Calculated properties

## amorphous InGaZnO4 with 6.9 OH groups/nm², surface O atom (bonded to Ga, and to In of the adsorbate; accepting an H bond from O; 0.5 Å below the adsorbate-free surface's top heavy atom) beside the adsorbed product of the step O-In(NMe2)2* + H2O → O-In(NMe2)(OH)* + HNMe2 (earlier: In(NMe2)3 monomer binds at O-H and loses NMe2 as HNMe2), coverage 0.86 per nm²
r²SCAN+rVV10 results
remark: one small patch, and a learned potential made the glass; the surface is metastable, as it has a lower form; the product may have lower forms
O–Ga bond length: 1.82 Å
surface–adsorbate O–In bond length: 2.02 Å
H···acceptor distance of the hydrogen bond accepted from O: 2.17 Å